Calculated properties

With EAM (force field), we obtain for TaW2 (Fmmm) (+1.5% biaxial strain in the (001) plane) an energy relative to the unstrained structure of 10.22 meV/atom and an avg. in-plane stress (+ = tension) of 6.442 GPa.
Calculations on monoclinic ordered Ta₀.₂₅Nb₀.₇₅Se₂ (#10) with LDA yield an electronic density of states near the Fermi level (within about 0.4 eV) of 0.635 states/eV per atom.